First-principles data

When the 6-cation-layer free-standing (101̄0) slab of hexagonal wurtzite ZnO (P63mc) (2 × 1 lateral supercell, no passivation, Ga_Zn ×1 and N_O ×1 per 34 Å² cell, dopants in the mid-slab layers) is calculated with PBEsol on r²SCAN+rVV10 geometries (remark: not checked against measurements), the solution energy (taking up β-Ga2O3 and NH3 and giving off wurtzite ZnO and H2O) is 1.215 eV per Ga and the magnitude of the change on doping in the vacuum-level step is 0.38 eV.